Simulation summary

Calculations on the reaction Ru(cymene)(chd)* → Ru(cymene)* + chd* on Ru(10-15) precovered with 5.9 CO per nm² (1.69 nm² cell, chd: 1,3-cyclohexadiene, cymene: p-cymene) with RPBE//rev-vdW-DF2 (remark: an adsorbate's ring lies on the surface, and has nearly left its metal; the reactant is unbound in this method, so this means little) yield an activation energy from the adsorbed reactant of 0.36 eV.